CdIn$_{4}$Al$_{2}$As$_{4}$Se$_{4}$ in #119, (001) slab
functional: r²SCAN+rVV10
remark: may be polar
surface energy: 0.75 J/m²

6H-gallium arsenide, (11$\bar{2}$0) slab
functional: r²SCAN+rVV10
surface energy: 0.82 J/m²
expt.: GaAs (F-43m): surface energy 0.87 J/m² ((110) face, fracture energy, fracture experiments)

ScInS2 in R-3m
functional: hybrid DFT (HSE06)
calculated band gap: 0.82 eV

Bi2O2Se in I4/mmm
functional: DFT (r2SCAN)
density: 9.43 g/cm³
energy above competing phases: -49 meV/atom
cohesive energy: 3.60 eV/atom

TaSi$_{2}$N$_{4}$ in #160
functional: DFT (r2SCAN)
calculated least direct gap: 0.54 eV

V2WRe in Fm-3m, spin-orbit: if heavy
functional: the Boltzmann equation for a metal (r²SCAN, scaled by Ziman's formula, with PBEsol's spin-orbit correction)
phonon-limited resistivity at 77 K by Ziman's formula in r2SCAN, with any correction for spin-orbit coupling: 0.45 μΩ cm

RbAgCdTe$_{2}$ in #66, (131) slab
functional: r²SCAN+rVV10
surface energy: 0.32 J/m²

Ra$_{2}$AuP in #225
functional: DFT (r2SCAN)
formation energy: -0.93 eV per atom